Simulation summary

With SCAN, we obtain for HfZr4C2N3 in R3m (at a pressure of 8 GPa) a cell volume per atom of 11.9 Å³/atom.